Q: What does DFT-r2SCAN give for MgInSn (P2/m, monoclinic)?
A: The σ_abs/V for a small spherical nanoparticle in water at λ = 400–700 nm is 8.2 μm²/μm³ and the σ_abs/V for a small spherical nanoparticle in water at λ = 700–1350 nm is 1.1 μm²/μm³.

Q: What does DFT-r2SCAN give for MgAg7 (Fm-3m, cubic)?
A: The σ_abs/V for a small spherical nanoparticle in water at λ = 400–700 nm is 48 μm²/μm³ and the σ_abs/V for a small spherical nanoparticle in water at λ = 700–1350 nm is 0.53 μm²/μm³.

Task: estimate the DFT-r2SCAN result for SrPd2GaSb (P4/nmm, tetragonal).
Answer: σ_abs/V for a small spherical nanoparticle in water at λ = 400–700 nm 34 μm²/μm³ and σ_abs/V for a small spherical nanoparticle in water at λ = 700–1350 nm 6.1 μm²/μm³

Task: estimate the DFT-r2SCAN result for LaRe2Si2 (Imma).
Answer: σ_abs/V for a small spherical nanoparticle in water at λ = 400–700 nm 8.2 μm²/μm³ and σ_abs/V for a small spherical nanoparticle in water at λ = 700–1350 nm 3.4 μm²/μm³

Task: estimate the DFT-r2SCAN result for ScCo2AlC (Cmcm, orthorhombic).
Answer: σ_abs/V for a small spherical nanoparticle in water at λ = 400–700 nm 16 μm²/μm³ and σ_abs/V for a small spherical nanoparticle in water at λ = 700–1350 nm 5.4 μm²/μm³

Q: What does DFT-r2SCAN give for Y3Au2Zn4 (C2/m)?
A: The σ_abs/V for a small spherical nanoparticle in water at λ = 400–700 nm is 31 μm²/μm³ and the σ_abs/V for a small spherical nanoparticle in water at λ = 700–1350 nm is 5.2 μm²/μm³.

Q: What does DFT-r2SCAN give for YZrRhCu (F-43m, cubic)?
A: The σ_abs/V for a small spherical nanoparticle in water at λ = 400–700 nm is 21 μm²/μm³ and the σ_abs/V for a small spherical nanoparticle in water at λ = 700–1350 nm is 7.3 μm²/μm³.

Task: estimate the DFT-r2SCAN result for YScRu4 (F-43m).
Answer: σ_abs/V for a small spherical nanoparticle in water at λ = 400–700 nm 8.7 μm²/μm³ and σ_abs/V for a small spherical nanoparticle in water at λ = 700–1350 nm 2.3 μm²/μm³

Q: What does DFT-r2SCAN give for CaCu5Al7 (Imm2, orthorhombic)?
A: The σ_abs/V for a small spherical nanoparticle in water at λ = 400–700 nm is 9.6 μm²/μm³ and the σ_abs/V for a small spherical nanoparticle in water at λ = 700–1350 nm is 4.1 μm²/μm³.

Q: What does DFT-r2SCAN give for Cr3GaC2 (P63/mmc)?
A: The σ_abs/V for a small spherical nanoparticle in water at λ = 400–700 nm is 14 μm²/μm³ and the σ_abs/V for a small spherical nanoparticle in water at λ = 700–1350 nm is 5.8 μm²/μm³.

Q: What does DFT-r2SCAN give for HfIr7 (Fm-3m, cubic)?
A: The σ_abs/V for a small spherical nanoparticle in water at λ = 400–700 nm is 11 μm²/μm³ and the σ_abs/V for a small spherical nanoparticle in water at λ = 700–1350 nm is 2.8 μm²/μm³.

Task: estimate the DFT-r2SCAN result for Heusler ScNi2Ga.
Answer: σ_abs/V for a small spherical nanoparticle in water at λ = 400–700 nm 20 μm²/μm³ and σ_abs/V for a small spherical nanoparticle in water at λ = 700–1350 nm 7.1 μm²/μm³

Q: What does r²SCAN+rVV10 give for La4SbS3 (Pmmm)?
A: The σ_abs/V for a small spherical nanoparticle in water at λ = 400–700 nm is 18 μm²/μm³ and the σ_abs/V for a small spherical nanoparticle in water at λ = 700–1350 nm is 24 μm²/μm³.

Task: estimate the r²SCAN+rVV10 result for HgBiAs (P3m1, trigonal).
Answer: σ_abs/V for a small spherical nanoparticle in water at λ = 400–700 nm 8.6 μm²/μm³ and σ_abs/V for a small spherical nanoparticle in water at λ = 700–1350 nm 3.1 μm²/μm³

Q: What does DFT-r2SCAN give for Y5P4S (I4/m, tetragonal)?
A: The σ_abs/V for a small spherical nanoparticle in water at λ = 400–700 nm is 10 μm²/μm³ and the σ_abs/V for a small spherical nanoparticle in water at λ = 700–1350 nm is 12 μm²/μm³.

Q: What does DFT-r2SCAN give for SrLaAg2 (P4/mmm, tetragonal)?
A: The σ_abs/V for a small spherical nanoparticle in water at λ = 400–700 nm is 31 μm²/μm³ and the σ_abs/V for a small spherical nanoparticle in water at λ = 700–1350 nm is 8.6 μm²/μm³.